First-principles data

compound; space group; theory; remark; result
tetragonal Ga2AlP2As; I-4m2, tetragonal; LDA (VWN); -; hole conductivity effective mass (directional harmonic mean) 0.205 m_e
monoclinic BaAu2SiTe3Se; Cm, monoclinic; rev-vdW-DF2; doubtful: the gap is so narrow that the bands may be inverted; hole conductivity effective mass (directional harmonic mean) 0.511 m_e
tetragonal CsRbLi2S2; P4mm, tetragonal; optB88-vdW; -; hole conductivity effective mass (directional harmonic mean) 1.152 m_e
rhombohedral Mg2HgZn2Te5; R3m, rhombohedral; PBEsol; -; "hole conductivity effective mass (directional harmonic mean) 0.201 m_e; shear modulus (VRH average) 14.98 GPa; Hill Young's modulus EH 40.12 GPa; elastic constant C11 63.03 GPa; elastic constant C12 32.06 GPa"
monoclinic Ag3InGa2O6; C2/m, monoclinic; PBEsol; doubtful; hole conductivity effective mass (directional harmonic mean) 0.674 m_e
monoclinic MgSnP2O8; C2/m, monoclinic; r²SCAN+rVV10; doubtful; hole conductivity effective mass (directional harmonic mean) 1.997 m_e
orthorhombic Mg2ZnS2Se; Cmc2_1, orthorhombic; PBEsol; -; "hole conductivity effective mass (directional harmonic mean) 0.579 m_e; shear modulus (VRH average) 20.17 GPa; Hill Young's modulus EH 54.41 GPa; Poisson's ratio (Voigt–Reuss–Hill average) 0.348; longitudinal wave speed cL in a polycrystal 5.240 km/s; polycrystalline transverse sound velocity 2.527 km/s"
TaNb2Se6H3; Cm; LDA; -; hole conductivity effective mass (directional harmonic mean) 1.048 m_e
monoclinic Au2CdSnS3Se; Cm, monoclinic; WC; doubtful: the gap is so narrow that the bands may be inverted; hole conductivity effective mass (directional harmonic mean) 0.452 m_e
GdScCu2O2Te2; P4mm; PBEsol; doubtful; hole conductivity effective mass (directional harmonic mean) 0.437 m_e
tetragonal CsRb3S2; P-4m2, tetragonal; r²SCAN; -; hole conductivity effective mass (directional harmonic mean) 2.374 m_e
CsLiTeCl6; P312; LDA; doubtful; hole conductivity effective mass (directional harmonic mean) 5.698 m_e